| Compound | Space group | Functional | dip position in the reflection spectrum [nm] | Reflectance at the dip [%] |
|---|---|---|---|---|
| CuSnP | No. 187 | r2SCAN | 480 | 62 |